rVV10 gives a sheet of Ge2PtS2Te2 (C2/m) (2 layers) an energy of cleavage of 0.46 J m⁻². AM05 gives neutral H at an interstitial site in ZrSi$_2$C$_3$ (#25) (24-atom cell, μ$_i$ = μ$_i$(pure element)) (remark: doubtful: it includes the strain energy of another functional's geometry) a defect formation enthalpy ΔH$_f$ of 0.36 eV. vdW-DF2 predicts that the (001) surface of Au5Zn2 (C2/c) (11.0 Å film) has a calculated bandgap energy of 0.00 eV. BEEF-vdW predicts that a neutral Mn vacancy (site 2 of 2) in MgMn$_2$P$_2$O$_8$F$_2$ (#1) (30-atom cell, μ$_i$ = μ$_i$(pure element)) (remark: doubtful: it includes the strain energy of another functional's geometry) has a defect formation enthalpy ΔH$_f$ of 5.91 eV.